Crystal & Symmetry & System & Theory & Remark & Result \\
\hline
PdSiGe2P2 & P1 & - & PBEsol & - & density of states within about 0.4 eV of the Fermi energy 0.132 states/eV per atom; energy relative to the composition-weighted average of PdSi$_{3}$P$_{2}$ and PdGe$_{3}$P$_{2}$ in their P1 forms 12.14 meV atom⁻¹ \\
Lu$_{2}$MgNi$_{9}$ & R3m & - & SevenNet-0 (machine-learned potential) & - & isotropic shear modulus μ (Hill approximation) 52.81 GPa; isotropic Young's modulus in the Voigt–Reuss–Hill (VRH) scheme 141.1 GPa; elastic stiffness constant C$_{11}$ 219.0 GPa; elastic stiffness constant C$_{12}$ 110.6 GPa; elastic stiffness constant C$_{13}$ 97.54 GPa; elastic stiffness constant C$_{33}$ 239.1 GPa \\
Br$_{5}$Cs$_{2}$MoO & I4mm & - & PBEsol & - & formation energy from the elements -1.49 eV per atom \\
PTe$_{14}$Zr$_{3}$ & P1 & near configuration & rVV10 & doubtful: the cells may differ in a second way, such as a distortion that only some of them made, so their differences needn't come from the stated change & defect–defect interaction energy (negative if attractive) -0.357 eV \\
Bi$_{3}$Sb$_{3}$Se$_{2}$Te$_{7}$ & P3m1 & sulfur replacing tellurium (site 7 of 7), 1/21 substitution & LDA & - & substitutional energy -0.21 eV \\
Cs$_{2}$MgSnTe$_{4}$ & I$\bar{4}$2m & (100) slab, d$_{slab}$ = 13.6 Å & N12-SX & - & ionization potential (IP) 5.62 eV \\
Mo$_{2}$Ta$_{2}$W$_{3}$ & C2/m & - & HSE06 & - & density of states within about 0.4 eV of the Fermi energy 0.371 states/eV per atom \\
CrF$_{7}$Na$_{2}$Pd & Imma & - & PBEsol & doubtful: a missing or small moment may come from starting with too little spin, or none & net magnetization 0.09 Bohr magnetons per atom \\